{"compound": "Si(110), with one H on each top Si atom", "system": "etch step Cl2(g) → Cl (on a further Si) + Cl (on the site's own Si and its neighbour H), with the surface's Si-H (the named bond) parted (the first reaction of Cl2 near the Si-H end group's bond of (*Si)(*SiH)2SiH), 1.25 nm² cell", "method": "r2SCAN+rVV10", "remark": "this method missed its lab check on barriers; a lower path may exist; another bond may react more easily", "reaction barrier measured from the adsorbed initial state [eV]": 0.27, "E_TS (relative to separated reactants) [eV]": 0.08, "backward barrier [eV]": 0.55}
{"compound": "single-silanol-terminated (101) surface of α-cristobalite SiO2 with a hydroxyl density of 4.9 nm⁻²", "system": "etch step (*O)3SiF + HCl(g) + H2O(g) → (*O)2SiClF + *OH + H2O(g) (HCl breaking the Si-O back bond, with H2O as the proton's relay), A_cell = 1.63 nm²", "method": "r2SCAN+rVV10", "remark": "this method missed its lab check on barriers; a lower adsorbed state, with the proton already passed, may exist", "reaction barrier measured from the adsorbed initial state [eV]": 1.58}
{"compound": "Si0.5Ge0.5(100)-(2×1), with one F on each dimer atom", "system": "etch step (*Ge)2SiF2 + HF(g) → (*Ge)SiF3 + *GeH (HF breaking the Si-Ge back bond; once the site has reacted with 1 F2), site with one Si atom initially bonded to two F (1.58, 1.59 Å) and two Ge (2.37, 2.37 Å), 1.22 nm² surface cell", "method": "HSE06-D3(BJ)//r2SCAN+rVV10 with a CCSD(T) cluster correction", "remark": "r2SCAN+rVV10 missed its lab check on barriers; one random arrangement of the alloy", "reaction barrier with respect to the adsorbed reactant [eV]": 1.69, "E_TS relative to the separated reactants [eV]": 1.29, "barrier height for the reverse reaction [eV]": 2.31}